Simulation summary

r2SCAN meta-GGA predicts that the (10-12) surface of Mn2ScO6 [P-31m] has a surface formation energy of 1.0 J/m^2. r2SCAN meta-GGA predicts that the (010) surface of Sc4CS2 [Cmmm] has a surface formation energy of 1.0 J/m^2. r²SCAN+rVV10 gives a SnBi$_{2}$Te$_{4}$(0001) slab [R-3m] a surface formation energy of 0.1 J/m^2. r²SCAN+rVV10 predicts that the (100) surface of YPt4Ag [F-43m] has a surface formation energy of 1.9 J/m^2. r2SCAN meta-GGA predicts that a ZrBiO$_{4}$(1-20) slab [P-1] has a surface formation energy of 0.9 J/m^2. DFT (PBEsol) gives a GaInTe$_{3}$(11-1) slab [Cc] (remark: perhaps lowered by a distortion) a surface formation energy of 0.4 J/m^2. r2SCAN meta-GGA predicts that a GePN$_{3}$(20-1) slab [P2$_{1}$] has a surface formation energy of 1.5 J/m^2. r2SCAN meta-GGA predicts that a Cu$_{3}$SiSe$_{4}$(211) slab [I-42m] has a surface formation energy of 0.5 J/m^2. r2SCAN meta-GGA predicts that the (041) surface of Ba3Ag3Au2 [Cmcm] (remark: perhaps lowered by a distortion) has a surface formation energy of 0.5 J/m^2. r²SCAN+rVV10 predicts that a Sn$_{2}$As$_{2}$Te$_{5}$(101) slab [Cm] has a surface formation energy of 0.4 J/m^2. r2SCAN meta-GGA predicts that a (201) slab of cobalt digermanide (CoGe$_{2}$) [Cmce] (no spin) has a surface formation energy of 1.2 J/m^2. r²SCAN+rVV10 gives a Zr$_{4}$N(221) slab [Cmce] a surface formation energy of 2.1 J/m^2. r2SCAN meta-GGA predicts that an ordered GaAs$_{0.25}$P$_{0.75}$(110) slab [P-43m] has a surface formation energy of 0.9 J/m^2. r2SCAN meta-GGA predicts that the (110) surface of Ra4OF6 [P42/nmc] has a surface formation energy of 0.4 J/m^2. r2SCAN meta-GGA gives an InPt$_{2}$Y(11-20) slab [P6$_{3}$/mmc] a surface formation energy of 1.3 J/m^2. r2SCAN meta-GGA predicts that a CrB-type vanadium monoboride(131) slab has a surface formation energy of 3.9 J/m^2.